Calculated properties

## B for Si in plane 2 (site 1, with 4 Si as neighbours) at a contact of amorphous Zr0.50Si0.50 on Si, sample 3
r2SCAN results
excess volume introduced by the dopant: -12.8 Å³
residual energy after dopant removal: 0.00015 eV
unrecovered volume change after removing the dopant (magnitude): 0.072 Å³